DFT results

compound; symmetry; method; calculated energy gap [eV]
CdGaCl₅; C2/c, monoclinic; HSE06; 4.13
NaPu2Te3; Immm; HSE06; 0.00
Rb₃Au₂TlSb₂; Pm, monoclinic; HSE06; 0.34
NaHfTe2; P-3m1; r²SCAN+rVV10; 0.00